r2SCAN, static, by perturbation theory run on tetragonal HgLiPS4 in I-4 finished: max. static d_eff (all polarizations parallel) = 43.09 pm/V, static Kurtz–Perry effective NLO coefficient dKP = 31.54 pm/V
r2SCAN, static, by perturbation theory run on monoclinic BP3O6N2 in C2 finished: max. static d_eff (all polarizations parallel) = 1.73 pm/V, static Kurtz–Perry effective NLO coefficient dKP = 1.18 pm/V
r2SCAN, static, by perturbation theory run on La4Be5B11O27F in P1 finished: max. static d_eff (all polarizations parallel) = 1.97 pm/V, static Kurtz–Perry effective NLO coefficient dKP = 1.28 pm/V
r2SCAN, static, by perturbation theory run on tetragonal Ga2MgSe4 in I-4 finished: max. static d_eff (all polarizations parallel) = 28.86 pm/V, static Kurtz–Perry effective NLO coefficient dKP = 21.12 pm/V
r2SCAN, static, by perturbation theory run on tetragonal InSb2P3S12 in I-4 finished: max. static d_eff (all polarizations parallel) = 49.04 pm/V, static Kurtz–Perry effective NLO coefficient dKP = 35.90 pm/V
r2SCAN, static, by perturbation theory run on tetragonal Ti4Al3Cs3SiO16 in P-42m finished: max. static d_eff (all polarizations parallel) = 4.39 pm/V, static Kurtz–Perry effective NLO coefficient dKP = 3.21 pm/V
r2SCAN, static, by perturbation theory run on triclinic Y2Be2(BO3)3(OH)·H2O in P1 finished: max. static d_eff (all polarizations parallel) = 2.80 pm/V, static Kurtz–Perry effective NLO coefficient dKP = 1.61 pm/V
r2SCAN, static, by perturbation theory run on cristobalite-type PON in I2_12_12_1 finished: max. static d_eff (all polarizations parallel) = 2.83 pm/V, static Kurtz–Perry effective NLO coefficient dKP = 2.07 pm/V
r2SCAN, static, by perturbation theory run on tetragonal Ga2BeSe4 in I-4 finished: max. static d_eff (all polarizations parallel) = 31.78 pm/V, static Kurtz–Perry effective NLO coefficient dKP = 23.26 pm/V
r2SCAN, static, by perturbation theory run on MgMoTeO6 in P21212 finished: max. static d_eff (all polarizations parallel) = 5.52 pm/V, static Kurtz–Perry effective NLO coefficient dKP = 4.04 pm/V
r2SCAN, static, by perturbation theory run on monoclinic Ti4BeZn3Cs8O16 in C2 finished: max. static d_eff (all polarizations parallel) = 6.11 pm/V, static Kurtz–Perry effective NLO coefficient dKP = 4.43 pm/V